When the reaction HfCp(NMe2)3 → C11H22HfN3* + H* (by C-H scission; HfCp(NMe2)3 = (cyclopentadienyl)tris(dimethylamido)hafnium) at a full inhibitor layer of 3-hexyne (bound by hexyne → C6H9* + ½ H2; 3.4 per nm²) on bare W(110) (1.48 nm² cell, gas at 10 Pa) is calculated with transition-state theory on r2SCAN+rVV10 (remark: not checked against measurements; a product has no bond to the surface, and might desorb; with estimated vibrations), the log10 of the backward rate constant (s⁻¹) at 250 °C is -1.9.
When the reaction Ru(tmm)(CO)3 → Ru(tmm)(CO)2* + CO* (Ru(tmm)(CO)3 = tricarbonyl(trimethylenemethane)ruthenium) at a full inhibitor layer of trichloro(propyl)silane (bound by Si(nPr)Cl3 → SiC3H7Cl* + 2 Cl*; 1.3 per nm²) on bare Ru(0001) (1.57 nm² cell, gas at 10 Pa) is calculated with transition-state theory on r2SCAN+rVV10 (remark: not checked against measurements; a higher saddle may lie on the way; the inhibitors move aside, over an unknown barrier; with estimated vibrations), the log10 of the backward rate constant (s⁻¹) at 250 °C is 10.3 and the log10 of the probability of reaction per gas-surface collision at 250 °C is 0.0.